r2SCAN+rVV10//rev-vdW-DF2 run on COOH adsorbed on the (0001) face of ruthenium with an existing adlayer of 1.3 EtCp/nm², 1.59 nm² of surface per periodic cell (remark: the same calculation in rev-vdW-DF2 missed its lab check on clean surfaces; the clean surface's cell may differ in width) finished: change in E_ads with respect to the pristine surface (positive = less strongly bound) = -0.16 eV
optB88-vdW//rev-vdW-DF2 run on NH₂ adsorbed on the Mo(110) surface at an ethylbenzene precoverage of 1.1 nm⁻², 1.75 nm² cell, PhEt: ethylbenzene (remark: the same calculation in rev-vdW-DF2 missed its lab check on clean surfaces; the clean surface's cell may differ in width) finished: change in E_ads with respect to the pristine surface (positive = less strongly bound) = 0.06 eV